gas-phase dissociative electron attachment e⁻ + RuMe3 → RuMe2 + CH3⁻; r²SCAN-D4//ωB97X-D3(BJ) (remark: not checked against measurements); thermochemical threshold E_th(0 K): 2.56 eV
low-density a-InGaZnO4 (ρ = 5.53 g/cm³), O atom (bonded to 1 Ga and 3 Zn; to 1 Ga and 2 Zn without the defect; 2.98 Å from the defect) at interstitial H (charge -1; as a hydroxyl; nearest metals Zn at 2.3 Å, In at 2.6 Å, Zn at 2.9 Å, In at 2.9 Å and Ga at 2.9 Å); DFT (r2SCAN) (remark: not checked against measurements; a learned potential made the glass; metals trap two of the electrons, and in HSE06 such forms are almost never as stable as charge +1; without the cell's charged background, about 0.2 eV higher per unit of positive charge; with the core hole its sign may differ); initial-state O 1s core-level shift (CLS) from the mean O binding energy in the defect-free film: 0.20 eV; ΔE_B(O 1s, initial state) with respect to the same site in the defect-free cell: 0.63 eV